Calculated properties

Zn/1T-ZrS2 monolayer with one upper-face S monovacancy (one Zn atom, no substrate), landing site when arriving from above by r²SCAN+rVV10 (remark: the spin state depends on the k-mesh) => Hirshfeld moment of Zn 0.00 μB, net spin moment 2 μB